Computed values

We ran r2SCAN molecular dynamics on a recoiling F atom in AlF3 (α-AlF3 structure, bonded to 2 Al, 176-atom cell at 0 K, kicked along [0.7 0.3 -1 0.95], 28° from pointing at a bonded neighbour, on a line that passes 0.8 Å from the F atom 5.0 Å ahead) (remark: not checked against measurements) and found that its displacement threshold energy E_d for creating a stable defect of any kind is 41.0 eV and its threshold displacement energy for Frenkel pair formation (not necessarily involving the struck atom) is 41.0 eV. We ran ωB97X-D3(BJ) on the homogeneous gas reaction SiH2Cl2 + Br → SiHCl2 + HBr (abstraction by Br) and found that its distance between the Si and H atoms of the reacting bond in the first reactant is 1.47 Å, its Mayer's bond order for the reacting silicon-hydrogen bond in the first-listed reactant is 0.94 and its net charge on the Si atom in reactant 1 by Hirshfeld partitioning is 0.35 e. We ran r2SCAN on r2SCAN+rVV10 geometries on intact adsorbed hexafluorobutadiene on clean AlN(10-10) surface (coverage 1.08 × 10¹⁴ cm⁻²) (remark: at best metastable, as a reacted form is lower) and found that its adsorbate-induced vacuum level shift relative to the adsorbate-free surface is 0.45 eV. We ran r2SCAN+rVV10 on rescaled PBEsol geometries on the step edge parallel to [01-1] (vicinal tilt toward (111)) between (211) terraces of W [Im-3m] (no reconstruction, monolayer-high, from the (533) vicinal surface with 14.6 Å wide terraces) (remark: run without spin, though a magnetic state lies lower; rough, as it depends on the slab's thickness; such dipoles came out smaller than the few measured ones) and found that its step dipole moment per repeat unit (positive when it reduces the work function) is 0.167 D.